Crystal & Symmetry & System & experiment & Method & Remark & Valence band maximum below the vacuum level [eV] \\
\hline
Al$_{5}$P$_{2}$As$_{2}$Sb(010) surface & Imm2, no. 44 & 8.1 Å thick film & - & DFT (LDA) & - & 5.06 \\
WMoO$_{6}$ & Pm, no. 6 & free-standing 2D crystal, layer number N = 1 & - & vdW-DF-C09 & doubtful & 8.12 \\
Pb2Be2MgS5 & C2/m & (100) surface, 12.9 Å film & - & DFT-PBE & - & 5.38 \\
MgH$_{4}$ZnO$_{4}$ & - & neutral missing O atom ($\mathrm{V_{O}}$) (3-fold site) in a sheet, 20-atom supercell & - & rSCAN & doubtful & 3.99 \\
9R-ZnS & R3m & (11-20) surface, 7.5 Å film & ZnS (phase not stated): ionisation energy 7.6 eV & HSE06+D3(BJ) & - & 6.83 \\
cubic gallium nitride(110) surface & - & 6.4 Å thick film & GaN (P63mc): ionisation energy 7.5 eV (p-type; sum of electron affinity and band gap) & DFT-PBE & - & 5.79 \\
ZrHfO$_{4}$(100) surface & I$\bar{4}$m2, no. 119 & 6.0 Å thick film & - & DFT-PBEsol & - & 6.51 \\
altaite (lead telluride) & - & (001) surface plane, 12.9 Å thick film & PbTe (Fm-3m): ionisation energy 5 eV (photoemission threshold) & HSE06@PBE & - & 4.77 \\
orthorhombic ZnSiN2 & Pna21 & (100) surface, 13.1 Å film & - & HSE06@PBE & - & 6.57 \\
NaLaCd4P4 & P2/m & (100) surface, 7.0 Å film & - & DFT (LDA) & - & 4.58 \\
BP (boron phosphide) & P6$_{3}$/mmc, no. 194 & free-standing 2D crystal, thickness of 4 layers & - & DFT (LDA) & - & 5.38 \\
Na2H6SnO6 & R-3 & sheet, 2 layers & - & PBE0@PBE & - & 7.62 \\
brucite H$_{2}$MgO$_{2}$ & P$\bar{3}$m1, no. 164 & free-standing 2D crystal, thickness of 4 layers & - & vdW-DF-cx & - & 4.45 \\
InGaSe2 & - & sheet & - & DFT-PBEsol & doubtful & 6.06 \\
Li$_{2}$SbNbO$_{6}$(11$\bar{2}$0) surface & R$\bar{3}$, no. 148 & 7.7 Å thick film & - & DFT-PBEsol & - & 7.07 \\
Sc4InN5 & I4/mmm & (110) surface, 9.0 Å film & - & WC & - & 3.64 \\
La2Si3N4O3 & P-421m & (100) surface, 7.8 Å film & - & DFT-r2SCAN & - & 3.97 \\
InGaSeTe & P3m1 & sheet, 2 layers & - & PBE+D3(BJ) & doubtful & 5.37 \\
2H-AuAlO$_{2}$(11$\bar{2}$0) surface & - & 5.9 Å thick film & - & AM05 & - & 5.46 \\
NaCl-type magnesium selenide(001) surface & - & 13.6 Å thick film & - & DFT-r2SCAN & - & 5.55 \\
BaZnF$_{4}$ (barium zinc fluoride) & Cmc2$_{1}$, no. 36 & (110) surface plane, 4.0 Å thick film & - & PBE0@PBE & - & 9.26 \\
zinc-blende hafnium carbide(110) surface & - & 7.1 Å thick film & - & DFT (LDA) & - & 3.26 \\
Ga$_{3}$AlP$_{3}$As(11$\bar{2}$0) surface & R3m, no. 160 & 7.8 Å thick film & - & DFT-PBEsol & - & 5.36 \\
BeZn$_{3}$S$_{3}$Se(11$\bar{2}$0) surface & R3m, no. 160 & 9.4 Å thick film & - & DFT (LDA) & - & 6.01 \\